| Compound | Symmetry | Functional | Remark | Magnetization M [μB/atom] |
|---|---|---|---|---|
| HfTi₂P | Cmcm | DFT-r2SCAN | - | 0.0 |
| La₁₀Bi₈O₂₇ | P1 | DFT-HSE06 | - | 0.0 |
| Au₃HfTe₄ | P-43m | r2SCAN+rVV10 | - | 0.0 |
| Ca₂GaSbO₆ | R-3 | DFT-r2SCAN | - | 0.0 |
| AgCdSb | F-43m | r2SCAN+rVV10 | - | 0.0 |
| ZrNiIr | Imma | DFT-PBEsol | - | 0.0 |
| Li₁₂Mo₅O₁₇ | P-1 | DFT-r2SCAN | - | 0.0 |
| Mg₃Cd₈ZnTe₁₂ | P1 | HSEsol | - | 0.0 |
| Pr₂Rh₃Si | R-3m | DFT-r2SCAN | 4f moments left out | 0.0 |
| Cs₃Au₂ | Pnma | DFT-r2SCAN | - | 0.0 |
| Pb₈HfZr₄Ti₃O₂₄ | I4mm | r2SCANh | - | 0.0 |
| Sc2GeSe | R-3m | r2SCAN+rVV10 | - | 0.0 |
| clausthalite (PbSe) | - | optB86b-vdW | - | 0.0 |
| Ca₂₃GaZr₄O₃₂ | Cm | r2SCAN0 | the magnetic order is undecided | 0.0 |
| Ca4HfN4 | P-1 | DFT-r2SCAN | - | 0.0 |
| UIrSn | P-62m | DFT-r2SCAN | the magnetic order is undecided | 0.0 |
| Sc₂NS | P6₃/mmc | DFT-r2SCAN | - | 0.0 |
| Zn₃Sn₄VP₁₆O₄₈ | P2 | DFT-r2SCAN | the magnetic order is undecided | 0.0 |
| Ti₄GeN₂ | Cmcm | DFT-r2SCAN | - | 0.0 |
| KAg₂In₃ | Cmcm | DFT-r2SCAN | - | 0.0 |
| Aurivillius-phase CaBi₂Ta₂O₉ | Cmc2₁ | DFT-HSE06 | - | 0.0 |
| BaMg3Pb9 | C2/m | DFT-r2SCAN | - | 0.0 |
| MgHfCo4 | F-43m | DFT-r2SCAN | - | 0.9 |
| scheelite-type BaWO₄ | I4₁/a | HSE06+D3 | - | 0.0 |